Computed values

* InSbO4 [I41md]: an estimate of the branch point (r2SCAN) branch-point energy relative to the valence band maximum 2.68 eV
* InSeS [P2<sub>1</sub>/c]: an estimate of the branch point (r2SCAN+rVV10) branch-point energy relative to the valence band maximum 0.66 eV
* PbHg<sub>4</sub>Zn<sub>4</sub>Sn<sub>3</sub>O<sub>16</sub> [P2]: an estimate of the branch point (r2SCAN) branch-point energy relative to the valence band maximum 2.22 eV
* CaCdAsF [P4/nmm]: an estimate of the branch point (r2SCAN+rVV10) branch-point energy relative to the valence band maximum -0.28 eV
* Cd<sub>9</sub>O<sub>2</sub>S<sub>7</sub> [P-4m2]: an estimate of the branch point (r2SCAN+rVV10) branch-point energy relative to the valence band maximum 1.47 eV
* CdIn<sub>3</sub>GeN<sub>5</sub> [C222<sub>1</sub>]: an estimate of the branch point (r2SCAN) branch-point energy relative to the valence band maximum 1.36 eV
* Cd<sub>16</sub>O<sub>3</sub>S<sub>13</sub> [P-4m2]: an estimate of the branch point (r2SCAN+rVV10) branch-point energy relative to the valence band maximum 1.49 eV
* TlInTeO<sub>6</sub> [P321]: an estimate of the branch point (r2SCAN) branch-point energy relative to the valence band maximum 2.65 eV
* In<sub>2</sub>ClF [Pmc2<sub>1</sub>]: an estimate of the branch point (r2SCAN+rVV10) branch-point energy relative to the valence band maximum -0.17 eV
* Cd<sub>3</sub>TeS<sub>2</sub> [Fdd2]: an estimate of the branch point (r2SCAN+rVV10) branch-point energy relative to the valence band maximum 1.11 eV
* Tl<sub>2</sub>BeIn<sub>4</sub>F<sub>8</sub> [P-4n2]: an estimate of the branch point (r2SCAN+rVV10) branch-point energy relative to the valence band maximum 0.03 eV